Computed values

Crystal  System  Theory  Remark  Thermochemical threshold at 0 K [eV]
Ir(OH)2⁻ formation by electron attachment to gas-phase IrO(OH)2 with loss of a neutral oxygen atom  -  B2GP-PLYP-D3(BJ)//ωB97X-D3(BJ)  not checked against measurements  3.09
gas-phase dissociative electron attachment e⁻ + MoCp(OH) → Mo(OH) + Cp⁻  -  PBE0-D3(BJ)//ωB97X-D3(BJ)  not checked against measurements  2.23
gas-phase dissociative ionization e⁻ + AlMe(SH) → Al(SH)⁺ + CH3 + 2 e⁻  -  B2GP-PLYP-D3(BJ)//ωB97X-D3(BJ)  not checked against measurements  10.14
the gas-phase dissociative electron attachment e⁻ + CrO2Cl → CrOCl⁻ + O  -  CCSD(T)//ωB97X-D3(BJ)  not checked against measurements; a large triples correction; spin-contaminated  2.98
electron-induced loss of a singly charged hydrogen cation from gas-phase CHFCl leaving neutral CFCl and 2 free electrons  -  B2GP-PLYP-D3(BJ)//ωB97X-D3(BJ)  not checked against measurements  16.85
reaction InCl2(OH)(g) + e⁻ → InCl2(g) + OH⁻(g)  -  ωB97M-V//ωB97X-D3(BJ)  not checked against measurements  1.77
gas-phase DEA channel Pb(OH) + e⁻ → Pb⁻ + OH  -  CCSD(T)//ωB97X-D3(BJ)  not checked against measurements  2.32
gas-phase dissociative ionization e⁻ + ReO(OMe) → ReO + OCH3⁺ (rearranged) + 2 e⁻  -  r2SCAN-D4//ωB97X-D3(BJ)  not checked against measurements; a ground state's spin is unsure; lacks the spin-orbit correction  12.14
the gas-phase dissociative ionization e⁻ + SiH2(NiPr2) → SiH(NiPr2)⁺ + H + 2 e⁻  -  CCSD(T)//ωB97X-D3(BJ)  not checked against measurements  9.84
loss of S⁻ from RuS2 on gas-phase electron attachment to leave neutral RuS  -  PBE0-D3(BJ)//ωB97X-D3(BJ)  not checked against measurements; a ground state's spin is unsure  1.47
the gas-phase dissociative electron attachment e⁻ + CrO2Cl(NH2) → CrOCl(NH2)⁻ + O  -  PBE0-D3(BJ)//ωB97X-D3(BJ)  not checked against measurements; the double hybrid and the other functionals disagree  1.97
electron-impact ion-pair formation from gas-phase CF2CFCF2 producing C2F3⁻ and CF2⁺  parent molecule: pentafluoroallyl radical  B2GP-PLYP-D3(BJ)//ωB97X-D3(BJ)  not checked against measurements  12.22
the gas-phase ion-pair formation e⁻ + RuClBr → RuCl⁺ + Br⁻ + e⁻  -  B2GP-PLYP-D3(BJ)//ωB97X-D3(BJ)  not checked against measurements  8.33
gas-phase ion-pair formation e⁻ + Sn(OtBu) → Sn⁻ + OtBu⁺ (rearranged) + e⁻  -  ωB97M-V//ωB97X-D3(BJ)  not checked against measurements  7.92
gas-phase dissociative electron attachment e⁻ + Sb(OEt) → Sb⁻ + OEt  -  B2GP-PLYP-D3(BJ)//ωB97X-D3(BJ)  not checked against measurements; a structure keeps a stray imaginary mode  1.55
gas-phase electron-impact dissociative ionization e + RuCl3Br → RuCl2Br⁺ + Cl + 2e  -  r2SCAN-D4//ωB97X-D3(BJ)  not checked against measurements; a ground state's spin is unsure  11.72
the gas-phase dissociative electron attachment e⁻ + AlHF → AlF + H⁻  -  B2GP-PLYP-D3(BJ)//ωB97X-D3(BJ)  not checked against measurements  0.87
the gas-phase dissociative electron attachment e⁻ + InCl2Br → InCl2 + Br⁻  -  PBE0-D3(BJ)//ωB97X-D3(BJ)  not checked against measurements  -0.13
CF3CHF⁻ formation by electron attachment to gas-phase CH2FCF3 with loss of a neutral hydrogen atom  parent molecule: 1,1,1,2-tetrafluoroethane  CCSD(T)//ωB97X-D3(BJ)  not checked against measurements  2.86
the gas-phase dissociative electron attachment e⁻ + InMe(PH3) → In(PH3)⁻ + CH3  -  CCSD(T)//ωB97X-D3(BJ)  not checked against measurements  1.93
the gas-phase ion-pair formation e⁻ + GeBr2I2 → GeBrI2⁺ + Br⁻ + e⁻  -  ωB97M-V//ωB97X-D3(BJ)  not checked against measurements  7.45
the gas-phase dissociative electron attachment e⁻ + RuCl3(NH2) → RuCl3⁻ + NH2  -  r2SCAN-D4//ωB97X-D3(BJ)  not checked against measurements  -0.99
gas-phase dissociative electron attachment e⁻ + NbMe3 → NbMe2⁻ + CH3  -  PBE0-D3(BJ)//ωB97X-D3(BJ)  not checked against measurements; a ground state's spin is unsure  2.06
the gas-phase ion-pair formation e⁻ + nPrCHO → CH2CHO⁻ + C2H5⁺ + e⁻  parent molecule: butanal  CCSD(T)//ωB97X-D3(BJ)  not checked against measurements  9.78